First-principles data

monoclinic HfO2 [P21/c], C on O's site next to La on Hf's site, charge +2, spin 1/2, on the O site with 3 Hf at a mean 2.08 Å, about C1 symmetry, nucleus: Hf with 7 O at 2.04 to 2.26 Å and 1 C at 2.47 Å, 2.47 Å from the atom with the most spin by DD-PBE0 on HSE06 geometries -> Voronoi atomic spin population ρ 0.034 electrons
wurtzite gallium(III) nitride [P63mc, #186], Re_Ga center, charge +1, spin 1/2, about Cs symmetry, nucleus: Re with 4 N at 1.93 to 2.04 Å, part of the defect and with the most spin by DD-PBE0 on HSE06 geometries -> Voronoi atomic spin population ρ 0.725 electrons
4H-SiC [P63mc], Mg on Si's site next to vanadium (V, which isn't a vacancy) on Si's site, 4H polytype, charge -2, spin 1/2, on the quasi-cubic site of Si and the quasi-cubic site of Si, about C1 symmetry, nucleus: V with 4 C at 1.85 to 2.01 Å, part of the defect and with the most spin by PBEsol on HSE06 geometries -> Voronoi atomic spin population ρ 0.906 electrons
alpha-quartz SiO2 [P3221], As on Si's site next to Sn on Si's site, charge 0, spin 1/2, about C1 symmetry, nucleus: Sn with 4 O at 1.90 to 1.93 Å, part of the defect, 3.25 Å from the atom with the most spin by HSE06 (remark: this charge is never the stable one) -> Voronoi atomic spin population ρ 0.001 electrons, PAW-sphere s spin population of the atom 0.001 electrons
tetragonal rutile stannic oxide, Bi_Sn center, charge 0, spin 1/2, about D2h symmetry, nucleus: Sn with 6 O at 2.05 to 2.08 Å, 3.25 Å from the atom with the most spin, mean of 2 alike by HSE06 -> Voronoi atomic spin population ρ 0.002 electrons, PAW-sphere s spin population of the atom 0.003 electrons, spin-up minus spin-down p occupation in the atom's PAW sphere -0.002 electrons, d-orbital spin population in the atom's PAW sphere 0.002 electrons, f-orbital spin population in the atom's PAW sphere 0.001 electrons
rutile TiO2 [P42/mnm], Mn on Ti's site, charge 0, spin 3/2, about D2h symmetry, nucleus: Ti with 6 O at 1.93 to 1.99 Å, 2.93 Å from the atom with the most spin, mean of 2 alike by DD-PBE0 on HSE06 geometries -> Voronoi atomic spin population ρ 0.006 electrons
zinc-blende SiGe, Cr_i center, an ordered alloy, charge +1, spin 5/2, about Td symmetry, nucleus: Ge with 4 Si at 2.39 to 2.40 Å, 4.9 Å from the atom with the most spin, mean of 4 alike by PBEsol on HSE06 geometries -> Voronoi atomic spin population ρ 0.017 electrons
monoclinic ZrO2 [P21/c], Nb on Zr's site next to a vacancy of O, charge 0, spin 1/2, on the O site with 4 Zr at a mean 2.21 Å, about C1 symmetry, nucleus: Zr with 6 O at 2.04 to 2.25 Å, 3.46 Å from the atom with the most spin by r2SCAN on HSE06 geometries -> Voronoi atomic spin population ρ 0.008 electrons